DFT results

Compound; Symmetry; Theory; Result
Mo2Pd6Pt; C2/m; r²SCAN; "Drude plasma frequency 3.30 eV; RMS Fermi velocity 2.63 ×10⁵ m/s; bulk resistivity × electron mean free path 13.3 ×10⁻¹⁶ Ω m²; plasma frequency along the direction where it is lowest 2.75 eV; ω_p,max 3.94 eV; product of resistivity and electron mean free path along the most favourable axis 9.78 ×10⁻¹⁶ Ω m²"
Y3Zn4Si2; C2/m; r²SCAN; "Drude plasma frequency 3.11 eV; RMS Fermi velocity 4.29 ×10⁵ m/s; bulk resistivity × electron mean free path 23.5 ×10⁻¹⁶ Ω m²; plasma frequency along the direction where it is lowest 2.18 eV; ω_p,max 3.49 eV; product of resistivity and electron mean free path along the most favourable axis 18.6 ×10⁻¹⁶ Ω m²"
Y2MgGa; P4/mmm; r²SCAN; "Drude plasma frequency 2.95 eV; RMS Fermi velocity 4.12 ×10⁵ m/s; bulk resistivity × electron mean free path 24.9 ×10⁻¹⁶ Ω m²; plasma frequency along the direction where it is lowest 2.94 eV; ω_p,max 2.96 eV; product of resistivity and electron mean free path along the most favourable axis 24.4 ×10⁻¹⁶ Ω m²"
Cu2IrZn5; I4/mmm; r²SCAN; "Drude plasma frequency 6.57 eV; RMS Fermi velocity 9.27 ×10⁵ m/s; bulk resistivity × electron mean free path 10.9 ×10⁻¹⁶ Ω m²; plasma frequency along the direction where it is lowest 5.10 eV; ω_p,max 7.19 eV; product of resistivity and electron mean free path along the most favourable axis 9.14 ×10⁻¹⁶ Ω m²"
Ga2MnPd9; P4/mmm; r²SCAN; "Drude plasma frequency 3.19 eV; RMS Fermi velocity 2.79 ×10⁵ m/s; bulk resistivity × electron mean free path 15.8 ×10⁻¹⁶ Ω m²; plasma frequency along the direction where it is lowest 2.49 eV; ω_p,max 3.49 eV; product of resistivity and electron mean free path along the most favourable axis 13.8 ×10⁻¹⁶ Ω m²"
Ta5Mn4Rh; P4/mmm; r²SCAN; "Drude plasma frequency 3.47 eV; RMS Fermi velocity 4.41 ×10⁵ m/s; bulk resistivity × electron mean free path 19.6 ×10⁻¹⁶ Ω m²; plasma frequency along the direction where it is lowest 2.57 eV; ω_p,max 3.84 eV; product of resistivity and electron mean free path along the most favourable axis 15.8 ×10⁻¹⁶ Ω m²"
AgYZn2; Fm-3m; r²SCAN; "Drude plasma frequency 4.89 eV; RMS Fermi velocity 6.95 ×10⁵ m/s; bulk resistivity × electron mean free path 14.9 ×10⁻¹⁶ Ω m²"
Sc6Rh5In; Immm; r²SCAN; "Drude plasma frequency 3.78 eV; RMS Fermi velocity 4.29 ×10⁵ m/s; bulk resistivity × electron mean free path 15.7 ×10⁻¹⁶ Ω m²; plasma frequency along the direction where it is lowest 3.31 eV; ω_p,max 4.03 eV; product of resistivity and electron mean free path along the most favourable axis 13.9 ×10⁻¹⁶ Ω m²"
Au2Ca8Pd; Cm; r²SCAN; "Drude plasma frequency 2.54 eV; RMS Fermi velocity 3.39 ×10⁵ m/s; bulk resistivity × electron mean free path 27.5 ×10⁻¹⁶ Ω m²; plasma frequency along the direction where it is lowest 2.24 eV; ω_p,max 2.73 eV; product of resistivity and electron mean free path along the most favourable axis 24.2 ×10⁻¹⁶ Ω m²"
Co5Ga2Sm2; R-3m; r²SCAN; "Drude plasma frequency 1.96 eV; RMS Fermi velocity 1.98 ×10⁵ m/s; bulk resistivity × electron mean free path 28.7 ×10⁻¹⁶ Ω m²; plasma frequency along the direction where it is lowest 1.82 eV; ω_p,max 2.21 eV; product of resistivity and electron mean free path along the most favourable axis 23.2 ×10⁻¹⁶ Ω m²"
Mn5ScTa4; P4/mmm; r²SCAN; "Drude plasma frequency 3.61 eV; RMS Fermi velocity 3.68 ×10⁵ m/s; bulk resistivity × electron mean free path 15.8 ×10⁻¹⁶ Ω m²; plasma frequency along the direction where it is lowest 1.81 eV; ω_p,max 4.23 eV; product of resistivity and electron mean free path along the most favourable axis 11.6 ×10⁻¹⁶ Ω m²"
BiPSn; C2/m; r2SCAN+rVV10; "Drude plasma frequency 6.07 eV; RMS Fermi velocity 9.50 ×10⁵ m/s; bulk resistivity × electron mean free path 14.2 ×10⁻¹⁶ Ω m²; plasma frequency along the direction where it is lowest 4.48 eV; ω_p,max 7.43 eV; product of resistivity and electron mean free path along the most favourable axis 10.0 ×10⁻¹⁶ Ω m²"
CrFe2Pd6; Fmmm; r²SCAN; "Drude plasma frequency 5.02 eV; RMS Fermi velocity 4.67 ×10⁵ m/s; bulk resistivity × electron mean free path 11.9 ×10⁻¹⁶ Ω m²; plasma frequency along the direction where it is lowest 4.96 eV; ω_p,max 5.06 eV; product of resistivity and electron mean free path along the most favourable axis 11.1 ×10⁻¹⁶ Ω m²"
LaNiAgGa2; P4/nmm; r²SCAN; "Drude plasma frequency 4.37 eV; RMS Fermi velocity 4.81 ×10⁵ m/s; bulk resistivity × electron mean free path 13.1 ×10⁻¹⁶ Ω m²; plasma frequency along the direction where it is lowest 2.77 eV; ω_p,max 4.98 eV; product of resistivity and electron mean free path along the most favourable axis 10.1 ×10⁻¹⁶ Ω m²"
CuGa4La; Cmcm; r²SCAN; "Drude plasma frequency 4.47 eV; RMS Fermi velocity 6.49 ×10⁵ m/s; bulk resistivity × electron mean free path 17.5 ×10⁻¹⁶ Ω m²; plasma frequency along the direction where it is lowest 4.02 eV; ω_p,max 4.83 eV; product of resistivity and electron mean free path along the most favourable axis 15.4 ×10⁻¹⁶ Ω m²"
Cu2Zn9Zr; I4_1/amd; r²SCAN; "Drude plasma frequency 3.60 eV; RMS Fermi velocity 6.55 ×10⁵ m/s; bulk resistivity × electron mean free path 26.2 ×10⁻¹⁶ Ω m²; plasma frequency along the direction where it is lowest 3.51 eV; ω_p,max 3.65 eV; product of resistivity and electron mean free path along the most favourable axis 24.8 ×10⁻¹⁶ Ω m²"
Cu3GaPt2; Pmm2; r²SCAN; "Drude plasma frequency 5.76 eV; RMS Fermi velocity 8.22 ×10⁵ m/s; bulk resistivity × electron mean free path 12.3 ×10⁻¹⁶ Ω m²; plasma frequency along the direction where it is lowest 5.17 eV; ω_p,max 6.19 eV; product of resistivity and electron mean free path along the most favourable axis 10.8 ×10⁻¹⁶ Ω m²"
AuBi2Ca4; R-3m; r2SCAN+rVV10; "Drude plasma frequency 2.56 eV; RMS Fermi velocity 4.02 ×10⁵ m/s; bulk resistivity × electron mean free path 30.9 ×10⁻¹⁶ Ω m²; plasma frequency along the direction where it is lowest 2.51 eV; ω_p,max 2.65 eV; product of resistivity and electron mean free path along the most favourable axis 29.5 ×10⁻¹⁶ Ω m²"
B2 LaMg; Pm-3m; r²SCAN; "Drude plasma frequency 3.63 eV; RMS Fermi velocity 3.80 ×10⁵ m/s; bulk resistivity × electron mean free path 15.9 ×10⁻¹⁶ Ω m²"
Mg2Ni3Cu; R-3m; r²SCAN; "Drude plasma frequency 4.77 eV; RMS Fermi velocity 4.04 ×10⁵ m/s; bulk resistivity × electron mean free path 9.15 ×10⁻¹⁶ Ω m²; plasma frequency along the direction where it is lowest 4.58 eV; ω_p,max 4.87 eV; product of resistivity and electron mean free path along the most favourable axis 8.66 ×10⁻¹⁶ Ω m²"
Au4InSc2Zn; R-3m; r²SCAN; "Drude plasma frequency 5.24 eV; RMS Fermi velocity 6.54 ×10⁵ m/s; bulk resistivity × electron mean free path 12.8 ×10⁻¹⁶ Ω m²; plasma frequency along the direction where it is lowest 5.18 eV; ω_p,max 5.27 eV; product of resistivity and electron mean free path along the most favourable axis 12.7 ×10⁻¹⁶ Ω m²"
C15 Fe2Hf; -; r²SCAN; "Drude plasma frequency 3.98 eV; RMS Fermi velocity 4.37 ×10⁵ m/s; bulk resistivity × electron mean free path 14.1 ×10⁻¹⁶ Ω m²; transport spin polarization P_t 26 %"
C2Zr3; Fddd; r²SCAN; "Drude plasma frequency 2.66 eV; RMS Fermi velocity 3.91 ×10⁵ m/s; bulk resistivity × electron mean free path 28.0 ×10⁻¹⁶ Ω m²; plasma frequency along the direction where it is lowest 2.22 eV; ω_p,max 3.26 eV; product of resistivity and electron mean free path along the most favourable axis 19.4 ×10⁻¹⁶ Ω m²"
Mo6Ta2W; C2/m; r²SCAN; "Drude plasma frequency 6.74 eV; RMS Fermi velocity 7.78 ×10⁵ m/s; bulk resistivity × electron mean free path 8.82 ×10⁻¹⁶ Ω m²; plasma frequency along the direction where it is lowest 6.68 eV; ω_p,max 6.84 eV; product of resistivity and electron mean free path along the most favourable axis 8.66 ×10⁻¹⁶ Ω m²"